Computed values

Calculations on NbRuAg2O6 (space group #5) with hybrid DFT (HSE06) yield a net magnetic moment μ of 0.00 μ_B/atom.